Sr$_{3}$Al$_{3}$Ge$_{2}$SbO$_{14}$ [P321] was studied in DFT (r2SCAN), where its Sb-site V$_{zz}$ equals -4.54 ×10²¹ V/m², its EFG asymmetry parameter η at the Sb site equals 0.00, its unsigned quadrupole coupling constant (QCC) of Sb equals 59.6 MHz and its highest zero-field quadrupole resonance frequency of the Sb nuclei equals 17.9 MHz.